Calculated properties

C2H8Cl2N4O2Zn (space group P-1, No. 2) was studied in r²SCAN+rVV10, where its EFG Vzz (Zn) equals 2.28 ×10²¹ V/m², its asymmetry parameter η of the Zn EFG tensor equals 0.40, its magnitude of the Zn quadrupole coupling constant equals 6.72 MHz and its highest Zn NQR frequency equals 1.96 MHz.